Simulation summary

At the r2SCAN level, the (112) surface of HfVGe (I4/mmm) shows a surface energy of 1.98 J/m².
According to r2SCAN, the (011) surface of CoIr (Pmma) has a work function of 5.09 eV.
According to HSE06+D3, BiGa3N20O56 (I-4, #82) has a net magnetic moment of 0.00 μB per atom.
According to r2SCAN, Zr6C5 (C2/m) has a formation energy of -0.92 eV per atom.
According to the study of a defect (r2SCAN, along one configuration coordinate), Be_Ga in Ga2CaS4 (P21/c, #14) has a width of the defect's emission band at half its height, at 300 K of 0.58 eV and a defect's Huang-Rhys factor of 31.7.
According to B3LYP, Sc2Pt2O7 (Fd-3m, #227) has a computed band gap of 3.75 eV.
At the r2SCAN level, NiK2P2 (Cmcm, #63) shows a shear modulus of 16 GPa and a Young's modulus of 40 GPa.
According to r2SCAN+U, Nb2MnMg2O8 (C2/c, #15) has a density of 4.68 g/cm³ and an energy above competing phases of 4 meV/atom.